Calculated properties

TASK run on gadolinium diboride (GdB2) (P6/mmm) finished: total magnetic moment per atom = 2.53 μB per atom
r²SCAN run on Co4Ni3 (P63/m), (0001) surface plane, d_slab = 5.9 Å finished: total magnetic moment per atom = 1.39 μB per atom
HISS run on Mn2FeSn (F-43m), (110) surface, 4.2 Å film finished: total magnetic moment per atom = 2.93 μB per atom
HISS run on HfNbTi2O8 (Cmmm), (100) surface plane, d_slab = 9.9 Å finished: total magnetic moment per atom = 0.08 μB per atom